Simulation summary

1. m-ZrO2 (-111) slab in vacuum (P21/c, 6 cation layers), bare, doped with 2 Sm for Zr and 1 O vacancy per 44 Å² cell, dopants in the outermost cation layer: PBEsol on r²SCAN+rVV10 geometries (remark: the same calculation in r2SCAN+rVV10 missed its lab check) segregation energy from the film's middle (negative if favorable) -1.090 eV per Sm